{"formula": "TiTa3N6", "sg": "C2/m, #12", "xc": "DFT-r2SCAN", "net spin moment [Bohr magnetons per atom]": 0.00}